At the PET-OMAD-S (machine-learned potential) level, cubic CuO8Rh4Zn (F-43m) ((111) plane strained biaxially by -1.2%) shows an E(ε) − E(0) of 1.771 meV per atom and a direction-averaged in-plane stress σip (positive for tension) of -2.225 GPa.
At the PET-MAD-S 1.6 (machine-learned potential) level, arsenopyrite-type CoSb2 (under uniaxial strain of +0.5% in the [100] direction) shows an E(ε) − E(0) of 0.263 meV per atom and a stress along the uniaxial loading direction (positive for tension) of 0.836 GPa.